DFT results

crystal & case & method & remark & result \\
\hline
Zr adatom on Al-terminated D023 Al3Zr(110) & ideal bulk truncation, energetically most favorable termination & r2SCAN meta-GGA & not checked against measurements; its lowest form is Zr on Al's site plus Al adatom; a lower path may exist; uses lower magnetic states in which it wasn't relaxed & Vineyard attempt frequency (across [-110]) 32 THz; magnitude of the saddle's imaginary frequency (across [-110]) 2.7 THz \\
the Si vacancy on Ir/Si-terminated MnP-type IrSi(010) & ideal cut & r2SCAN meta-GGA & not checked against measurements; the perfect crystal would probably distort at 0 K; a lower path may exist; this ideal face wouldn't be stable in equilibrium; the crystal distorts easily, so it may depend on the cell & Vineyard attempt frequency (along [100]) 30 THz; magnitude of the saddle's imaginary frequency (along [100]) 3.9 THz \\